{"compound": "diamond-cubic Ge", "space_group": "Fd-3m", "system": "P on Ge's site next to a vacancy of Ge, at the measured lattice, charge -3, C3v symmetry, local vibrational mode: the only one, 2-fold degenerate", "method": "r²SCAN", "share of the mode's kinetic energy (on the defect's P)": 0.72, "share of the mode's kinetic energy (on a Ge 2.39 Å from the defect's P, the highest in share of 3 such)": 0.08, "share of the mode's kinetic energy (on a Ge 2.39 Å from the defect's P, the 2nd highest in share of 3 such)": 0.08, "share of the mode's kinetic energy (on a Ge 2.39 Å from the defect's P, the 3rd highest in share of 3 such)": 0.08}
{"compound": "monoclinic zirconium(IV) oxide", "system": "N_{O}–Hf_{Zr}, charge -1, on the O site with 4 Zr at 2.15 to 2.27 Å", "method": "r²SCAN", "Bader charge of Zr (one atom 4.7 Å from the defect's centre) [e]": 2.65}
{"compound": "the aqueous oxidation of the Ge-Si bond of GeH2(OH)-SiH3 (a cluster model of SiGe) by H2O2 with HCl", "system": "3 further explicit waters, etchant at 1 mol/L, its parts already together, multistep oxidation", "method": "r2SCAN-D4/SMD//B3LYP-D4", "remark": "this method missed its lab check; no saddle was found, so a constrained structure stands in for it", "Gibbs energy of the second transition state relative to the separated reactants (Ge-Si breaks, 25 °C) [kJ/mol]": 74.3}
{"compound": "aminated (001) surface of monoclinic HfO₂ with 3.8 bridging NH₂ and 3.8 bridging OH groups per nm²", "system": "surface Hf atom (bonded to 5 O and N, and to F of the adsorbate; 1.1 Å below the adsorbate-free surface's top heavy atom; Hf-O 2.08 to 2.32 Å, Hf-N 2.23 Å, Hf-adsorbate F 1.97 Å) beside reacted ClF3 (split into ClF (with no bond to the surface) and 2 × F (on Hf)), coverage 0.95 per nm²", "method": "r2SCAN on r2SCAN+rVV10 geometries", "remark": "the surface is metastable, as it has a lower form; other products may be lower", "Bader charge of Hf (ground state) [e]": 2.68, "Bader charge of Hf (with the core hole, counting its charge) [e]": 2.83}
{"compound": "free-standing (1̄11) slab of monoclinic (P21/c) ZrO₂ with 6 cation layers", "system": "with 2 H2O taken up on each face, doped with 2 Y for Zr and 1 O vacancy per 44 Å² cell, dopants in the middle layers", "method": "r2SCAN+rVV10", "remark": "not checked against measurements", "mean effective coordination number of Y": 6.45, "mean bond length of Y [Å]": 2.273, "mean Bader charge of Y [e]": 2.24, "shortest distance from Y to Y [Å]": 3.57, "shortest distance from Y to O vacancy [Å]": 1.98, "mean change in the bond vectors far from the dopants [Å]": 0.05}
{"compound": "InAl3As4", "space_group": "P-43m", "system": "Si on As's site, an ordered alloy", "method": "DD-RSH-CAM", "remark": "a further charge may be stable; this method missed its lab check", "highest stable charge [e]": 0.00, "lowest stable charge [e]": -1}
{"compound": "TiSi₂ (titanium disilicide)", "space_group": "#70", "system": "I interstitial migration, at rest I takes a site of Si and pushes that atom out, with a the shortest axis and c the longest", "method": "RPBE on rescaled r2SCAN geometries", "remark": "not checked against measurements; the small cell strains the interstitial, raising its energy; the small cell strains the saddle, raising its energy; one hop wasn't confirmed by a DFT saddle, so a barrier may be higher; by separate channels that join only at a higher energy", "migration barrier for diffusion within the (010) plane (without zero-point energy) [eV]": 2.72, "migration barrier for diffusion within the (010) plane (with zero-point energy from r2SCAN) [eV]": 2.71}
{"compound": "zinc-blende InAs", "space_group": "F-43m", "system": "Gd on In's site, neutral, 1e20 defects/cm³", "method": "PBEsol (partly with r2SCAN force constants) + T-matrix and Boltzmann transport", "remark": "the same calculation in r2SCAN missed its lab check; the host's gap nearly or wholly closes in this functional", "lattice thermal conductivity at 300 K (free paths limited by boundaries to 20 nm) [W/(m K)]": 2.52, "lattice thermal conductivity at 300 K (free paths limited by boundaries to 100 nm) [W/(m K)]": 4.44, "lattice thermal conductivity at 300 K (free paths limited by boundaries to 1000 nm) [W/(m K)]": 7.10}
{"compound": "clean β-Ga₂O₃(010) surface", "system": "surface O atom (bonded to Ga, and to C of the adsorbate; 0.2 Å above the adsorbate-free surface's top heavy atom) beside intact adsorbed acetylacetone (enol), coverage 0.73 per nm²", "method": "r2SCAN ΔSCF on r2SCAN+rVV10 geometries", "remark": "its lab check passed, but had no case like this; the surface is metastable, as it has a lower form; at best metastable, as a reacted form is lower; a bond of the surface opens", "core-level O 1s binding energy (from the vacuum level of the adsorbate-free surface, calibrated to one measured line) [eV]": 536.70, "core-level O 1s binding-energy shift (relative to the substrate's own line) [eV]": 0.36, "initial-state part of the O 1s shift (relative to the substrate's own line) [eV]": 0.08, "final-state (screening) part of the O 1s shift (relative to the substrate's own line) [eV]": 0.28}
{"compound": "parallel bilayer of GeI2 in AbC CaB stacking", "system": "sites lettered from the bottom, anions in capitals", "method": "HSE06-D3(BJ) on r2SCAN+rVV10 geometries", "remark": "not checked against measurements; sensitive to the layer spacing, which this method didn't relax", "energy relative to AbC AbC stacking [meV per unit cell]": 101.79}
{"compound": "amorphous HfO2 on amorphous InGaZn4O7", "system": "O atom (bonded to 1 H at 0.98 Å, 1 Ga at 1.99 Å and 1 In at 2.18 Å; bonded to the added H; 5.4 Å into the amorphous InGaZn4O7 from the interface) at Si on Zn's site with added H (charge +3; 3.7 Å into the amorphous InGaZn4O7 from the interface) in a stack", "method": "PBEsol ΔSCF on HSE06 geometries", "remark": "atoms' shifts narrowly missed their lab check; one small model of the interface; includes a wider rearrangement of the stack", "core-level O 1s binding-energy shift (relative to the same atom without the defect) [eV]": 2.25, "initial-state part of the O 1s shift (relative to the same atom without the defect) [eV]": 1.66, "final-state (screening) part of the O 1s shift (relative to the same atom without the defect) [eV]": 0.59}
{"compound": "single Co adatom on Ir(111) covered by one pseudomorphic Rh layer", "method": "transition-state theory on r2SCAN+rVV10", "remark": "not checked against measurements; the added element's arrangement is assumed", "rate per path of hopping in the easiest direction (25 °C) [s⁻¹]": 5.1e+09, "rate per path of hopping in the easiest direction (100 °C) [s⁻¹]": 1.7e+10, "rate per path of hopping in the easiest direction (250 °C) [s⁻¹]": 6.4e+10}
{"compound": "near-interfacial V_Si center in a Si₃N₄-on-Si(111) stack", "system": "7.0 Å into the Si from interface 1, at a site bonded to 4 Si", "method": "r²SCAN", "remark": "one site in one model; one charge is only metastable; the same calculation in HSE06 missed its lab check", "transition level above valence band of Si (+2/+1) [eV]": -0.34, "transition level above valence band of Si (+1/0) [eV]": -0.20}
{"compound": "cleavage by HF with HCl of the Si–O bond of Si(NH₂)₂(OH)–OSiH₃, a silicon oxynitride cluster, in aqueous medium", "system": "3 further explicit waters, etchant at 1 mol/L, its parts already together, associative path", "method": "r2SCAN-D4/SMD//B3LYP-D4", "remark": "this method missed its lab check; probably overstates the barrier, as another protonated group would leave first; another path, with a much lower barrier, may be taken instead", "Gibbs energy barrier at 25 °C (largest rise from the reactants or any minimum reached first) [kJ/mol]": 32.5, "log10 of the Eyring rate per bond in s⁻¹ (25 °C, 1 mol/L of preassociated etchant)": 7.1}
{"compound": "added Ag atom in a-La₂Si₂O₇", "system": "charge 0, mean over cells", "method": "r²SCAN", "remark": "a learned potential made the glass", "Bader charge of Ag (at the start of migration) [e]": 0.14, "net spin moment (at the start of migration) [μB]": 1, "distance from Ag to its nearest atom (at the start of migration) [Å]": 2.35, "strain energy of the glass (at the start of migration) [eV]": 0.24}
{"compound": "inward diffusion of F at the Si-terminated PtSi(011) surface", "system": "axes b < a < c, 1.3 F atoms/nm², from its most stable site on the surface to that up to 2.37 Å deep", "method": "RPBE on rescaled rev-vdW-DF2 geometries", "remark": "not checked against measurements; the saddle leads to a state with a displaced host atom", "overall barrier (without zero-point energy) [eV]": 4.55}
{"compound": "Q³ α-cristobalite SiO₂(101) surface (4.9 SiOH nm⁻²)", "system": "band of the O-H stretch of weakly hydrogen-bonded OH bonded to Si (one mode per cell) at the reacting site after the step O-HfCl3* + Me2NNH2 → O-HfCl2(NHNMe2)* + HCl (earlier: HfCl4 binds at O-H and loses Cl as HCl), 1.6 nm² cell", "method": "rev-vdW-DF2", "remark": "the product may have lower forms", "mean length of the stretching bonds [Å]": 0.974}
{"compound": "a-InGaZnO (In:Ga:Zn = 2:1:2)", "system": "Zn atom (bonded to 5 O; to 4 O without the defect; 2.68 Å from the defect) at interstitial H (charge -1; as a hydroxyl; nearest metals In at 2.7 Å, Zn at 2.7 Å, Zn at 2.7 Å, Ga at 2.9 Å and Zn at 3.0 Å)", "method": "r²SCAN", "remark": "not checked against measurements; a learned potential made the glass; metals trap two of the electrons, and in HSE06 such forms are almost never as stable as charge +1; includes a lasting rearrangement of the glass; without the cell's charged background, about 0.2 eV higher per unit of positive charge; with the core hole its sign may differ", "initial-state Zn 1s binding-energy shift (relative to its element's mean in the defect-free film) [eV]": -0.21, "initial-state Zn 1s binding-energy shift (relative to the same atom without the defect) [eV]": -0.23}
{"compound": "β-phase Si₃N₄(0001) at coverages of 6.0 NH₂ nm⁻² and 6.0 NH nm⁻²", "system": "reaction N-SiH(NMe2)2* + N → N-SiH(NMe2)(NMeCH2)* + NH (hydrogen abstraction by a radical; following N-H* + SiH(NMe2)3 → N-SiH(NMe2)2* + HNMe2; the grafted Si is bonded to one NH of the surface), 1.50 nm² cell", "method": "r2SCAN+rVV10", "remark": "no other adsorption site was searched", "zero-point correction to the adsorption energy before reaction [eV]": 0.02}
{"compound": "Si(GeH₃)₃-H + H₂O₂ + NH₃ in water, oxidation at the Si-H bond (cluster model of SiGe)", "system": "3 further explicit waters, etchant at 1 mol/L, its parts already together, multistep oxidation", "method": "PBE0-D3(BJ)/SMD//B3LYP-D4", "remark": "this method missed its lab check; the change with temperature is unreliable", "log10 of the Eyring rate per bond in s⁻¹ (80 °C, 1 mol/L of preassociated etchant)": -4.0}
{"compound": "bare Ni(111)", "system": "C atom (in C2H5S; bonded to 2 H, C and S) of reacted EtSH (split into C2H5S (on Ni) and H (on Ni)), coverage 1.20 per nm²", "method": "RPBE ΔSCF on r2SCAN+rVV10 geometries", "remark": "not checked against measurements; other products may be lower", "core-level C 1s binding-energy shift (relative to C bonded to 2 H, C and S in gaseous EtSH, after adding the adsorbate-free surface's work function) [eV]": -1.70}
{"compound": "edge-site SiH(OH)-Si bond of a Si10 cluster model of H-terminated Si(100), oxidized in water by a H₂O₂ + HF mixture", "system": "3 further explicit waters, etchant at 1 mol/L, its parts already together, multistep oxidation", "method": "PBE0-D3(BJ)/SMD//B3LYP-D4", "remark": "this method missed its lab check", "Gibbs energy of the reactant complex relative to the separated reactants (25 °C) [kJ/mol]": 7.7, "Gibbs energy of the first transition state relative to the separated reactants (Si-O forms and 5 H transfers, 25 °C) [kJ/mol]": 58.8, "Gibbs energy of the intermediate relative to the separated reactants (adduct, 25 °C) [kJ/mol]": 46.9, "Gibbs energy of the second transition state relative to the separated reactants (Si-O forms, Si-Si breaks, O-O breaks and 3 H transfers, 25 °C) [kJ/mol]": 67.2, "Gibbs energy of the product complex relative to the separated reactants (25 °C) [kJ/mol]": -467.4}
{"compound": "Cl/Si(100)-(2×1) (1 ML, one Cl per dimer atom)", "system": "reacted C2H2 (turned into C2H2Cl (with Cl from the slab, on Si)), coverage 0.85 per nm²", "method": "r2SCAN on r2SCAN+rVV10 geometries", "remark": "other products may be lower", "shift of the vacuum level by the adsorbate (relative to the adsorbate-free surface) [eV]": -0.05}
{"compound": "W₂N (ditungsten nitride)", "space_group": "#141", "system": "unsupported 0.38-nm-thick nanosheet with (101) faces, made, 6 atomic layers, both faces W-terminated and cut 0.94 Å above the next N/W layer, 300 K, current along [010]", "method": "RPBE on rescaled r2SCAN geometries", "remark": "not checked against measurements", "ballistic conductance per width (Fermi level shifted by -0.2 eV) [G₀/nm]": 3.19, "ballistic conductance per width (Fermi level shifted by -0.1 eV) [G₀/nm]": 2.97, "ballistic conductance per width (Fermi level shifted by +0.1 eV) [G₀/nm]": 3.45, "ballistic conductance per width (Fermi level shifted by +0.2 eV) [G₀/nm]": 3.37}
{"compound": "RuAl (ruthenium monoaluminide)", "space_group": "#221", "system": "Ti randomly substituted for Al, 2.8 per 100 lattice sites, or 6% of the Al sites", "method": "PBEsol", "density of states at the Fermi level [states/(eV atom)]": 0.78}
{"compound": "S transport along the coincidence interface of Rh(111) with TaN(0001) of WC type, N-terminated", "system": "matched at 16:13 surface cells, rotated by 13.9°, TaN strained by 1.5% and 1.5%", "method": "PBEsol", "remark": "the same calculation in r2SCAN missed its lab check; an idealized interface", "activation energy including any defect formation (along [-101]) [eV]": 2.08, "activation energy including any defect formation (along [1-21]) [eV]": 2.08, "activation energy in the easiest direction minus the bulk's [eV]": -0.42, "activation energy in the easiest direction minus the bulk's, plus the segregation energy [eV]": -1.66}
{"compound": "the gas-phase dissociation V(NtBu)H3 → V(NtBu)H2 + H", "method": "B2GP-PLYP-D3(BJ)//ωB97X-D3(BJ)", "remark": "not checked against measurements; spin-contaminated", "bond dissociation energy at 0 K [eV]": 2.99}
{"compound": "Pr:ZrO₂ in the antipolar Pbca phase, 12.5 cation% Pr, with compensating V_O on 3.12% of O sites", "system": "stress-free, one quasi-random Zr28Pr4O62 cell", "method": "PBEsol", "remark": "not checked against measurements", "shortest edge of the pseudocubic cell [Å]": 5.115, "middle edge of the pseudocubic cell [Å]": 5.163, "longest edge of the pseudocubic cell [Å]": 5.238}
{"compound": "Hg-substituted GaN (P63mc, Ga-site dopant fraction 1.39%, dopant density 6.1×10²⁰ cm⁻³)", "system": "periodic array of neutral dopants, at the undoped r2SCAN lattice, no spin-orbit coupling", "method": "LAK on r2SCAN geometries", "remark": "not checked against measurements; its carriers are neither clearly free nor bound; the valence band edge is ill-defined", "calculated mean energy of the minority-spin impurity band in the gap (above the valence band edge) [eV]": 0.17, "calculated bottom of the minority-spin impurity band in the gap (above the valence band edge) [eV]": 0.09, "calculated top of the minority-spin impurity band in the gap (above the valence band edge) [eV]": 0.26, "filling of the minority-spin impurity band in the gap [%]": 51, "share on Hg of the minority-spin impurity band in the gap [%]": 15, "share on Hg's neighbors of the minority-spin impurity band in the gap [%]": 40}
{"compound": "Si–Si bond oxidation in SiH(SiH₃)₂-SiH₃ (Si cluster model) by aqueous HO₂⁻", "system": "4 further explicit waters, etchant at 1 mol/L, multistep oxidation", "method": "ωB97M-V/C-PCM//B3LYP-D4", "remark": "this method missed its lab check; the change with temperature is unreliable", "log10 of the Eyring rate per bond in s⁻¹ (80 °C, 1 mol/L of etchant)": 4.9}
{"compound": "amorphous Ga-Zn oxide (Ga:Zn = 1:5)", "system": "Ga atom (bonded to 4 O at 1.82 to 1.88 Å), defect-free, quenched sample 5", "method": "r²SCAN", "remark": "such values missed their lab check; a learned potential made the glass", "quadrupole coupling C_Q of ⁷¹Ga [MHz]": 11.1, "field-gradient asymmetry η": 0.75}
{"compound": "W (wolfram)", "space_group": "#229", "system": "Mo randomly substituted for W, 25.0 per 100 lattice sites", "method": "PBEsol", "density [g/cm³]": 17.4, "volume change from the perfect crystal with as many sites (uncertain by 0.5 points or more) [%]": -0.6}